Simulation summary

## Zr2TiTaS8 [P-3m1]
rev-vdW-DF2 results
electronic density of states near the Fermi level (within about 0.4 eV): 0.311 states/eV per atom

## SnVPt2Se8 [P2/m]
GAM results
electronic density of states near the Fermi level (within about 0.4 eV): 0.376 states/eV per atom
near-E_F spin polarization: 51.27 %
maximum spin magnetic moment on a single atom: 1.771 μ_B

## Sr3CaAg8 [C2], at 1 GPa
DFT-PBEsol results
electronic density of states near the Fermi level (within about 0.4 eV): 0.386 states/eV per atom

## Sn2N3O10 [Cm]
DFT-r2SCAN results
electronic density of states near the Fermi level (within about 0.4 eV): 0.221 states/eV per atom

## ReNiSn [P-43m], at 20 GPa
SCAN results
electronic density of states near the Fermi level (within about 0.4 eV): 0.746 states/eV per atom
near-E_F spin polarization: 12.91 %
maximum spin magnetic moment on a single atom: 0.580 μ_B

## ZrNbSnS6 [P-31c]
HSE06+D3(BJ) results
electronic density of states near the Fermi level (within about 0.4 eV): 0.188 states/eV per atom

## C6Cl2As2S4 [P21/c]
HSE06+D3(BJ) results
electronic density of states near the Fermi level (within about 0.4 eV): 0.070 states/eV per atom

## Ba6Ni5S15 [R32]
DFT-r2SCAN results
electronic density of states near the Fermi level (within about 0.4 eV): 0.567 states/eV per atom

## MnTiSb2 [P-3m1], spins parallel
DFT-HSE06 results
electronic density of states near the Fermi level (within about 0.4 eV): 0.303 states/eV per atom
near-E_F spin polarization: 3.81 %
maximum spin magnetic moment on a single atom: 3.923 μ_B

## G-phase MnAl12, +1.5% biaxial strain in the (001) plane
DFT (LDA) results
electronic density of states near the Fermi level (within about 0.4 eV): 0.313 states/eV per atom

## BaLuP2O8 [P-3m1], at 4 GPa
HSE12s+SOC results
electronic density of states near the Fermi level (within about 0.4 eV): 0.582 states/eV per atom

## Mo4Rh8Co3Ni [Cm]
DFT-r2SCAN results
electronic density of states near the Fermi level (within about 0.4 eV): 0.705 states/eV per atom
near-E_F spin polarization: -1.44 %
maximum spin magnetic moment on a single atom: 1.670 μ_B

## ZnMoSe4 [P2/c]
TASK results
electronic density of states near the Fermi level (within about 0.4 eV): 0.369 states/eV per atom

## In2SbAs [P-6m2], at 1 GPa
DFT-HSE06 results
electronic density of states near the Fermi level (within about 0.4 eV): 0.338 states/eV per atom

## Fe2Cr3Se8 [R3m]
DFT-PBEsol results
electronic density of states near the Fermi level (within about 0.4 eV): 0.674 states/eV per atom
near-E_F spin polarization: 7.99 %
maximum spin magnetic moment on a single atom: 2.776 μ_B

## Ti5Ru6Al [Immm]
vdW-DF3-opt2 results
electronic density of states near the Fermi level (within about 0.4 eV): 0.340 states/eV per atom